Calculations on an arsenic substitutional on indium (As$_{\mathrm{In}}$) (site 1 of 2) in In$_3$Te$_4$ (space group R$\bar{3}$m, rhombohedral) (1 out of 12) with rVV10 yield a DOS within ~0.4 eV of E$_F$ of 0.350 states/eV per atom. Calculations on the (1 0 1) Cu$_3$Ag$_2$ surface (space group P4/nmm, tetragonal) (film thickness 11.3 Å) with EAM (force field) yield a surface energy per unit area of 1.18 J/m^2. With r2SCAN, we obtain for a rhodium substitutional on cobalt (Rh$_{\mathrm{Co}}$) in CoIr$_9$Ru$_2$ (space group P4/mmm, tetragonal) (1 out of 4) (remark: doubtful: it includes the strain energy of another functional's geometry) a substitutional energy of -0.37 eV. Calculations on a zinc substitutional on silver (Zn$_{\mathrm{Ag}}$) in Cu$_6$Ag (space group I4/mmm, tetragonal) (1 out of 5) with r2SCAN+SOC (remark: doubtful: it includes the strain energy of another functional's geometry) yield a substitutional energy of -0.60 eV. Calculations on the (1 1 0) AlInAsSb surface (space group Pmn2$_1$, orthorhombic) (film thickness 15.0 Å) with N12-SX yield a theoretical direct band gap of 1.609 eV. With LDA, we obtain for a neutral magnesium-on-yttrium antisite defect (Mg$_{\mathrm{Y}}$) in YMg$_5$ (space group R32, rhombohedral) (24-atom supercell, Mg-rich conditions) (remark: doubtful: it includes the strain energy of another functional's geometry) an E$_f$ of 0.05 eV. Calculations on the (1 1 0) SrHN surface (space group Cmcm, orthorhombic) (film thickness 12.0 Å) with MACE-MPA-0 (machine-learned potential) yield a surface energy per unit area of 0.26 J/m^2. With HSE06, we obtain for AlGaBi2O8 (space group Immm) a theoretical bandgap energy of 1.36 eV. Calculations on Ni$_2$HfCa (space group P4/mmm, tetragonal) with optPBE-vdW yield a ΔH$_f$ of -0.37 eV per atom. Calculations on Na substituting for Ta in M-type GdTaO4 (space group C2/c) (1 in 4) with HSE06 yield a theoretical widest band gap in the vicinity of the Fermi level of 2.526 eV, a net spin magnetic moment per cell of 24 Bohr magnetons and a highest spin magnetic moment among all atomic sites of 6.849 Bohr magnetons. Calculations on the (11$\bar{2}$0) Al$_4$GaN$_2$As$_3$ surface (space group R3m, rhombohedral) (film thickness 7.3 Å) with HISS (remark: doubtful: the cells may differ in a second way, such as a distortion that only some of them made, so their differences needn't come from the stated change) yield an EA of 3.35 eV. Calculations on a neutral barium vacancy (V$_{\mathrm{Ba}}$) (4-fold site) in InCuBa$_3$ (space group C2/m, monoclinic) (pure-element reservoirs, 30-atom supercell) with r2SCAN (remark: doubtful: a reported test of magnetic order or of stability may not show what is said of it) yield an E$_f$ of 1.16 eV. With PET-OMAD-S (machine-learned potential), we obtain for AlGaSc$_4$N$_2$ (space group P$\bar{6}$m2, hexagonal) a mean atomic volume of 15.6 A^3/atom. With rev-vdW-DF2, we obtain for Ga$_8$SeS$_7$ (space group Cm, monoclinic) a harmonic mean of the directional hole effective masses of 0.362 m0 and a ΔE$_{mix}$ vs. P$\bar{6}$m2 GaSe and P$\bar{6}$m2 GaS of 3.775 meV/atom. With HSE06, we obtain for a neutral platinum vacancy (V$_{\mathrm{Pt}}$) in ZnNiPtHf (space group F$\bar{4}$3m, cubic) (periodic cell with 32 atoms) a DOS within ~0.4 eV of E$_F$ of 0.453 states/eV per atom. Calculations on Zr substituting for Y (next to 12 Y) in CaY3 (space group P-6m2) (1 in 27) with r2SCAN yield a substitutional energy of 0.28 eV.